| crystal | space group | case | functional | substitution energy [eV] |
|---|---|---|---|---|
| palladium silver phosphide Pd5AgP | P4/mmm, No. 123 | substitutional platinum impurity at the silver site, 1 out of 4 | HSE06 | 0.20 |